PBEsol ΔSCF on r2SCAN+rVV10 geometries gives an O atom (bonded to O and 2 Hf of the surface) of adsorbed atomic O on hydroxylated m-HfO2(-111) surface with terminal OH, bridging OH and H2O coverages of 2.3, 2.3 and 2.3 nm⁻² (coverage 0.76 per nm²) (remark: not checked against measurements; less sure, as electrons probably drifted into a level that the hole pulls down) an E_B(O 1s) − E_B(O 1s of O bonded to 2 H in gas-phase H2O) of -2.80 eV.
HSE06 ΔSCF on r2SCAN geometries gives an O atom (neighbours Ga at 1.98 Å (which has 5 O), In at 2.11 Å (6 O), In at 2.16 Å (6 O), In at 2.19 Å (6 O)) in amorphous In-Ga mixed oxide with a molar In-to-Ga ratio of 2:1 (defect-free, quenched sample 5) (remark: not checked against measurements; a learned potential made the glass) an O 1s chemical shift in binding energy, referenced to the average of all O sites in the defect-free film of 0.11 eV.